DFT results

rev-vdW-DF2 run on adsorbate-free Ni(111) surface, ordered monolayer of the amine C10H6F17N (R-NH2 → RNH2*, R = 1H,1H,2H,2H-perfluorodecyl), Γ = 2.4 molecules nm⁻², 1/cell (remark: not checked against measurements; uncertain by about 0.2 μB) finished: change in slab spin moment due to the molecular overlayer (ferromagnetic state) = -0.2 μB per molecule
r²SCAN+rVV10 on rev-vdW-DF2 geometries run on bare Co(0001), ordered monolayer of the amine C10H6F17N (R-NH2 → RNH2*, R = 1H,1H,2H,2H-perfluorodecyl), 3.17 molecules per nm², 1 per cell (remark: not checked against measurements; uncertain by about 0.2 μB) finished: change in slab spin moment due to the molecular overlayer (ferromagnetic state) = 0.0 μB per molecule